Simulation summary

We ran HSE06 on an O vacancy with added 2 F near the interface of SiO2 on the polar faces of 4H-SiC (in a-SiO2 2.6 Å from interface 1, the Si-face 4H-SiC(0001)/a-SiO2 interface) (remark: one site in one model; not checked against measurements) and found that its binding energy (positive if bound) relative to 2 free F atoms (charge 0 before and after) is 10.08 eV, its binding energy (positive if bound) relative to 2 free F atoms (Fermi level at the VBM of 4H-SiC) is 8.81 eV, its binding energy (positive if bound) relative to 2 free F atoms (Fermi level at mid-gap of 4H-SiC) is 10.08 eV and its binding energy (positive if bound) relative to 2 free F atoms (Fermi level at the CBM of 4H-SiC) is 10.08 eV.
We ran r2SCAN on V_O with 2 added F near the a-SiO2/a-InGaZnO4 interface (6.3 Å into the a-InGaZnO4 from interface 2) (remark: one site in one model; its depth differs with its charge; not checked against measurements) and found that its binding energy (positive if bound) relative to 2 free F atoms (charge 0 before and after) is 10.13 eV.
When the V_N + 2F defect close to the Si2N2O/Si(001) interface (0.2 Å from interface 1 on the Si side) is calculated with r2SCAN (remark: one site in one model; the defect moves or rebonds away from this site; not checked against measurements), the binding energy (positive if bound) relative to 2 free F atoms (charge +1 before and after) is 10.92 eV and the binding energy (positive if bound) relative to 2 free F atoms (Fermi level at the VBM of Si) is 10.95 eV.